First-principles data

Crystal, Symmetry, Method, Remark, Theoretical fundamental gap including spin–orbit effects [eV]
YPdAu, I4mm, r²SCAN, -, 0.00
PtMnGe, P-6m2, r²SCAN, -, 0.00
FrCr5Te8, C2/m, r2SCAN+rVV10, -, 0.00
SnPt7Si2, I4/mmm, r²SCAN, -, 0.00
TcOI2, Immm, r2SCAN+rVV10, -, 0.00
InHf4C3, P63/mmc, r²SCAN, -, 0.00
Sn4SbSe3, I4/mmm, r2SCAN+rVV10, -, 0.00
ScBa2Sb2, Ibam, r2SCAN+rVV10, -, 0.00
La2GeTe, Pmmn, HSE06, -, 0.00
Y3SbSe2, P-3m1, HSE06, -, 0.00
Sn4InLa3, Fmm2, r²SCAN, -, 0.00
SnGaPd14, P4/mmm, r²SCAN, -, 0.00
Pt4Mg3Sc, Pmma, r²SCAN, -, 0.00
Au2La4N, I4/mmm, r²SCAN, -, 0.00
Cu4Au, Immm, r²SCAN, -, 0.00
SnGaSr2S5, Cmc21, r²SCAN, -, 0.00
Ga4IrRhSc2, Amm2, r²SCAN, -, 0.00
WIr2, Pnma, r²SCAN, -, 0.00
SnAg4, I4/m, r²SCAN, -, 0.00
BiIn5Ca6, Cmmm, r²SCAN, -, 0.00
SnY6Te3Se2, C2/m, HSE06, -, 0.00
Au2ZnBi, P21/m, r²SCAN, -, 0.00
Pt2BaSi4, I4/mmm, r²SCAN, -, 0.00
ZnPt3Y2, Fmmm, r²SCAN, -, 0.00
Hf15SrO31, P1, r²SCAN, -, 3.74
Ta3U2Ge4, Pnma, r²SCAN, -, 0.00
Ni21Sb2P6, Fm-3m, r²SCAN, -, 0.00
InAu2Pr, Fm-3m, r²SCAN, 4f levels left out, 0.00
Pd7ZnSb2, I4/mmm, r²SCAN, -, 0.00
Sn2Sr6Ge, P-62m, r²SCAN, -, 0.00
CaAgAu2Zn4, R-3m, r²SCAN, -, 0.00
Bi2Pd3As2, P21/c, r²SCAN, -, 0.00